Formula & Space group & Method & Remark & Highest Γ-point phonon frequency [cm-1] \\
\hline
CuAl5 & Pmmm & DFT (PBEsol) & without LO-TO splitting & 329 \\
CuSnSb2 & No. 122 & DFT (PBEsol) & without LO-TO splitting & 215 \\